DFT results

Cs₂LiNiI₆ (#164) by r2SCAN+U+rVV10 => principal EFG component V_zz at the Cs site 3.68 ×10²¹ V/m², quadrupole asymmetry parameter for cesium 0.00, Cs quadrupolar coupling magnitude 0.305 MHz, highest zero-field quadrupole resonance frequency of the Cs nuclei 0.065 MHz, principal EFG component V_zz at the Li site 0.01 ×10²¹ V/m², principal EFG component V_zz at the Ni site 0.07 ×10²¹ V/m²
C₁₆H₁₃Cl₂FN₂OS (#2) by r2SCAN+rVV10 => principal EFG component V_zz at the O site -15.4 ×10²¹ V/m², quadrupole asymmetry parameter for oxygen 0.15, O quadrupolar coupling magnitude 9.52 MHz, highest zero-field quadrupole resonance frequency of the O nuclei 2.84 MHz, principal EFG component V_zz at the S site 16.2 ×10²¹ V/m², quadrupole asymmetry parameter for sulfur 0.55
CsPuHCl₆ (#1) by r2SCAN+U => principal EFG component V_zz at the Cs site 2.66 ×10²¹ V/m², quadrupole asymmetry parameter for cesium 0.37, Cs quadrupolar coupling magnitude 0.221 MHz, highest zero-field quadrupole resonance frequency of the Cs nuclei 0.047 MHz, principal EFG component V_zz at the H site 1.46 ×10²¹ V/m², quadrupole asymmetry parameter for hydrogen 0.04
BaMgRhIn₃ (#51) by r2SCAN => principal EFG component V_zz at the Ba site -6.05 ×10²¹ V/m², quadrupole asymmetry parameter for barium 0.30, Ba quadrupolar coupling magnitude 34.5 MHz, highest zero-field quadrupole resonance frequency of the Ba nuclei 17.5 MHz, principal EFG component V_zz at the Mg site -3.34 ×10²¹ V/m², quadrupole asymmetry parameter for magnesium 0.21
Mg₂CuAg₅ (#55) by r2SCAN => principal EFG component V_zz at the Mg site 0.07 ×10²¹ V/m², quadrupole asymmetry parameter for magnesium 0.81, Mg quadrupolar coupling magnitude 0.353 MHz, highest zero-field quadrupole resonance frequency of the Mg nuclei 0.096 MHz, principal EFG component V_zz at the Cu site -1.38 ×10²¹ V/m², quadrupole asymmetry parameter for copper 0.33
LaMg₄ (#87) by r2SCAN => principal EFG component V_zz at the La site -2.43 ×10²¹ V/m², quadrupole asymmetry parameter for lanthanum 0.00, La quadrupolar coupling magnitude 12.1 MHz, highest zero-field quadrupole resonance frequency of the La nuclei 2.60 MHz, principal EFG component V_zz at the Mg site 0.33 ×10²¹ V/m², quadrupole asymmetry parameter for magnesium 0.59
CsRb5H6 (C2/m) by r2SCAN+rVV10 => principal EFG component V_zz at the Cs site 0.54 ×10²¹ V/m², quadrupole asymmetry parameter for cesium 0.65, Cs quadrupolar coupling magnitude 0.045 MHz, highest zero-field quadrupole resonance frequency of the Cs nuclei 0.009 MHz
Cu3O2(SO4) (P21) by r2SCAN+U => principal EFG component V_zz at the S site 1.88 ×10²¹ V/m², quadrupole asymmetry parameter for sulfur 0.29, S quadrupolar coupling magnitude 3.16 MHz, highest zero-field quadrupole resonance frequency of the S nuclei 1.60 MHz